| Formula | Space group | Case | Theory | Remark | Formation energy relative to that of off-center O on Si's site [eV] |
|---|---|---|---|---|---|
| PtSi | No. 62 | O at a vacancy of Pt near Pt on Si's site | RPBE | not checked against measurements; the crystal distorts easily, so it may depend on the cell; may not be converged with the cell's size; may depend on the cell's size | -0.67 |